compound	space group	case	functional	remark	calculated energy gap [eV]	expt.
Zn4SSe2Te	I-42m	-	SCAN0	doubtful: the cell isn't fully relaxed	3.34	-
orthorhombic C13H16Ru	P212121	at 2 GPa	HSE06+D3	-	4.22	-
TiCr2NbO8	C222	-	HSEsol	-	0.00	-
rhombohedral YCuF6	R-3m	-	PBEsol+DMFT	-	4.64	-
triclinic C10H12P2O8S2	P-1	-	HISS	-	4.52	-
Ag2ScGaS4	I-42m	-	HSE06	-	2.54	-
tetragonal Sc4ZrNi5	P4/mmm	-	r²SCAN	-	0.00	-
NiAs-type VS	-	at 7.5 GPa	LDA	-	0.00	-
monoclinic WCoRu3	Cm	-	MS1	-	0.00	-
orthorhombic ordered In0.25Ga0.75P0.5Sb0.5	Cmm2	-	B3PW91	-	0.81	-
tetragonal GeSe2	I-42d	-1.5% isotropic strain within the (110) plane	HISS	-	2.97	unstrained GeSe2 (amorphous): optical gap = 2.2 eV (optical absorption)
trigonal MgCdZn4O6	P3	-	HSE06	-	2.56	-